Crystal	Space group	System	Theory	Calculated optical absorption edge minus bandgap [eV]	n at 589 nm	Optical anisotropy Δn (589 nm)
Se6Br3Cl	P1	gap: HSE06, wavelength: 589, thickness: 500	an independent-particle absorption spectrum (r2SCAN+D4, shifted to HSE06's gap)	0.11	3.72	1.193